Q: What does r2SCAN-D4//ωB97X-D3(BJ) give for the gas-phase dissociative ionization e⁻ + ZnMe(hfac) → ZnMe⁺ + hfac + 2 e⁻ (hfac: hexafluoroacetylacetonato) (remark: not checked against measurements)?
A: The 0 K thermochemical threshold energy is 11.85 eV.

Task: estimate the ωB97M-V/SMD//B3LYP-D4 with no outer waters result for aqueous [Pt(C2H4NO2)(H2O)2]⁺ (square planar, singlet, ligand bound by 1 amine N and 1 carboxyl O; ligand, in any protonation state: glycinate).
Answer: Wiberg bond order of the Pt–O(carboxyl) bond 0.46, Pt–ligand Wiberg bond order (amine N donor) 0.52, min. Pt–O(aqua) Wiberg bond order (WBO) 0.29 and max. WBI(Pt–OH2) 0.32

Q: What does rev-vdW-DF2 give for the adsorbed Ta(HI)(NH) species on the N-terminated (10-11) facet of ε-phase TaN?
A: The N-H bond length of the adsorbed species is 1.03 Å.

Task: estimate the PBEsol result for GaN (wurtzite), In content 8.33% of cation sites (stress-free, one quasi-random Ga44In4N48 cell) (remark: not checked against measurements).
Answer: piezoelectrically stiffened longitudinal sound velocity along the c axis 7.69 km/s

Q: What does r2SCAN give for a free-standing 0.7 nm thick (110) film of Ta in Im-3m (3 atomic layers, with 6.5 O atoms/nm² adsorbed in an ordered layer on the top face)?
A: The N(EF) per atom of the conductor is 1.11 states/(eV atom).

Task: estimate the transition-state theory on RPBE//r2SCAN+rVV10 result for the reaction SiH2* → SiH* + H* (decomposition of an adsorbed fragment; the group's H moves to a surface Ge atom that is bonded to its site) bridging neighbouring atoms of two dimers in one row (Si and Si) on otherwise clean Si0.5Ge0.5(001)-(2×1) strained to the Si lattice constant (−2.0%) (2.36 nm² cell) (remark: r2SCAN+rVV10 missed its lab check on barriers; one random arrangement of the alloy; the reference surface relaxed to a lower form).
Answer: log10 k (k in s⁻¹) at 400 °C 4.8, log10 k (k in s⁻¹) at 600 °C 6.7, log10 k (k in s⁻¹) at 800 °C 7.9 and log10 k (k in s⁻¹) at 1000 °C 8.7

Task: estimate the r2SCAN result for an O atom (bonded to 2 In and 1 Ga; 2.43 Å from the defect) at an O vacancy (charge +2; the missing O was bonded to 3 In and 1 Ga; nearest metals In at 2.2 Å, In at 2.4 Å, Ga at 2.6 Å, In at 2.8 Å and In at 3.8 Å) in a-In–Ga–Zn–O with cation ratio In:Ga:Zn = 4:1:1 (remark: not checked against measurements; a learned potential made the glass; without the cell's charged background, about 0.2 eV higher per unit of positive charge; with the core hole its sign may differ).
Answer: O 1s binding energy shift in the initial-state approximation, relative to the O mean in the pristine film 0.58 eV and O 1s binding energy shift without final-state effects, relative to the same atom in the absence of the defect 0.41 eV

Task: estimate the transition-state theory on rev-vdW-DF2//r2SCAN+rVV10 (no better than guessing on published processes) result for the initial uptake of tricarbonyl(trimethylenemethane)ruthenium after the inhibitor (dimethylamino)trimethylsilane (100 Pa; a layer with a one-molecule gap in each cell wherever it stays) on bare Ru(0001) versus amorphous Si3N4 with 4.3 F and 4.3 NH per nm² (precursor at 10 Pa) (remark: this method missed its lab check on sticking probabilities; first steps on ideal surfaces, not a film's selectivity; one patch of a glass that a learned potential made; the slab has a lower form; this approach missed its lab check on selectivity; uptake on Ru(0001) may be too high; uptake on fluorinated Si3N4 may be too low).
Answer: log10 of the uptake rate on Ru(0001) over that on fluorinated Si3N4 (150 °C) 15.9

Q: What does r2SCAN+rVV10 give for polar orthorhombic (Pca21) Hf0.5Zr0.5O2 with Ge on 6.25% of the cation sites (clamped to the polar phase's (111) plane at -2% biaxial strain, in its own lowest orientation, one quasi-random Hf15Zr15Ge2O64 cell)?
A: The average volume per cation is 32.69 Å^3 and the σin-plane, mean (+ tensile, − compressive) is -8.3 GPa.

Q: What does rev-vdW-DF2//r2SCAN+rVV10 give for RuO4 adsorbed on H/Si(100)-(2×1) at one H per dimer atom (1.18 nm² cell) (remark: not checked against measurements; a lower, reacted state exists; an electron probably moves on adsorption)?
A: The E_ads of the molecule (negative = bound) is -0.33 eV.

Q: What does PBEsol give for Cu diffusion along the Σ9 (221)[1-10] symmetric tilt grain boundary in fcc Au (remark: the same calculation in r2SCAN missed its lab check)?
A: The segregation energy from the Au lattice interior, most stable bulk site as reference (negative = stable segregation) is -0.01 eV.

Q: What does optB88-vdW//r2SCAN+rVV10 give for the reaction O-H* + SiMe2(nBu)(NMe2) → O-SiMe2(nBu)* + HNMe2 (SiMe2(nBu)(NMe2) = butyl(dimethylamino)dimethylsilane) on amorphous SiO2 with 4.1 OH per nm² (1.45 nm² cell) (remark: r2SCAN+rVV10 missed its lab check on barriers; one patch of a glass that a learned potential made; the slab has a lower form)?
A: The activation barrier from the adsorbed state is 0.61 eV and the TS energy relative to separated reactants is -0.87 eV.

Task: estimate the ωB97M(2)//PBE0-D3(BJ) result for the gas-phase reaction CH2CCHCCH → CHCCHCCH + H (remark: not checked against measurements).
Answer: enthalpy change for the reaction at 298 K 357.1 kJ/mol

Task: estimate the rev-vdW-DF2//r2SCAN+rVV10 result for a full inhibitor layer of butanal (bound by butanal + H* → C4H9O*) on OH- and NH-terminated β-Si3N4(0001) (6.0 OH/nm², 6.0 NH/nm²) (1.50 nm² cell, 6.0 molecules per nm²) (remark: r2SCAN+rVV10 missed its lab check on layers' densities and losses; the slab has a lower form; this layer may not form).
Answer: average energy change of the reaction per molecule -0.56 eV and ΔE_rxn for re-adsorbing the most weakly bound molecule -0.29 eV

Task: estimate the LAK on r2SCAN geometries result for an O atom (bonded to 3 In and 1 Ga; 2.89 Å from the defect) at an O vacancy holding one H (charge -1; as H on metal; the missing O was bonded to 3 In and 1 Ga; nearest metals In at 2.0 Å, Ga at 2.1 Å, In at 2.5 Å, In at 3.3 Å and In at 3.6 Å) in amorphous ternary oxide containing indium and gallium in a mole ratio of 3 to 1 (remark: such values missed their lab check; a learned potential made the glass; it may ionize in a larger cell; metals trap two of the electrons, and in HSE06 such forms are almost never as stable as charge +1; includes a lasting rearrangement of the glass; the sign means little, as η is near 1).
Answer: oxygen-17 quadrupolar coupling C_Q 2.57 MHz

Q: What does TASK give for Mg2Ni3Si Laves phase (remark: not checked against measurements)?
A: The AFS (sum of spin-up and spin-down) is 18.4 Å⁻², the average Fermi velocity is 4.78 ×10⁵ m/s and the g(EF), electronic density of states per atom at the Fermi level is 0.376 states/(eV atom).